According to DD-PBE0 on HSE06 geometries, a Zr-on-Hf substitution paired with a La-on-Hf substitution in o-hafnia (Pca2₁) (charge 0, spin 1/2, about C1 symmetry, nucleus: Hf with 7 O at 2.01 to 2.32 Å, 2.09 Å from the atom with the most spin) (remark: a lower, rearranged state exists; the electron may be partly the host's own) has a ∫(ρ↑ − ρ↓) dV over the atom's Voronoi cell of -0.011 electrons.
At the r2SCAN on HSE06 geometries level, a C vacancy defect paired with a vanadium-on-Si substitution in 4H-silicon carbide (4H polytype, charge +1, spin 1, on the hexagonal site of C and the hexagonal site of Si, about C3v symmetry, nucleus: Si with 4 C at 1.88 to 1.91 Å, 5.23 Å from the atom with the most spin, mean of 6 alike) shows a ∫(ρ↑ − ρ↓) dV over the atom's Voronoi cell of 0.005 electrons.
According to DFT-HSE06, an Al-on-Si substitution in zircon (ZrSiO₄) (charge 0, spin 1/2, about Cs symmetry, nucleus: Si with 4 O at 1.62 to 1.63 Å, 3.55 Å from the atom with the most spin, mean of 2 alike) (remark: a lower, rearranged state exists) has a ∫(ρ↑ − ρ↓) dV over the atom's Voronoi cell of 0.000 electrons.
According to DD-PBE0 on HSE06 geometries, a substitutional Te impurity paired with a substitutional Bi impurity in diamond cubic silicon (charge 0, spin 1/2, about C3v symmetry, nucleus: Si with 4 Si at 2.34 to 2.36 Å, 5.74 Å from the atom with the most spin, mean of 3 alike) (remark: probably depends on the cell's size) has a ∫(ρ↑ − ρ↓) dV over the atom's Voronoi cell of 0.005 electrons.
At the DD-PBE0 on HSE06 geometries level, Al on Zr's site next to Al on Zr's site in monoclinic ZrO2 (P21/c) (charge -1, spin 1/2, about C1 symmetry, nucleus: Zr with 7 O at 2.09 to 2.25 Å, 3.42 Å from the atom with the most spin) (remark: this charge is never the stable one) shows a ∫(ρ↑ − ρ↓) dV over the atom's Voronoi cell of -0.003 electrons.
At the DD-PBE0 on HSE06 geometries level, a vanadium-on-La substitution in hexagonal lanthana (charge +1, spin 1/2, about Cs symmetry, nucleus: V with 4 O at 1.77 to 1.86 Å, part of the defect and with the most spin) shows a ∫(ρ↑ − ρ↓) dV over the atom's Voronoi cell of 0.940 electrons.
According to DFT-HSE06, a Co-on-Hf substitution in HfZrO₄ (HZO) (Pc) (polar orthorhombic phase, Hf and Zr in alternate (001) planes, charge -2, spin 3/2, about C1 symmetry, nucleus: Zr with 7 O at 1.98 to 2.29 Å, 3.6 Å from the atom with the most spin) has a ∫(ρ↑ − ρ↓) dV over the atom's Voronoi cell of 0.004 electrons, a s-projected spin magnetization within the atom's PAW sphere of 0.001 electrons and a d-projected spin magnetization within the atom's PAW sphere of 0.003 electrons.
At the DFT-HSE06 level, S on Ge's site next to Si on Ge's site in diamond-cubic Ge (Fd-3m) (at the measured lattice, charge +1, spin 1/2, about Cs symmetry, nucleus: Ge with 4 Ge at 2.44 to 2.45 Å, 6.09 Å from the atom with the most spin) shows a ∫(ρ↑ − ρ↓) dV over the atom's Voronoi cell of 0.024 electrons, a s-projected spin magnetization within the atom's PAW sphere of 0.003 electrons and a p-projected spin magnetization within the atom's PAW sphere of 0.011 electrons.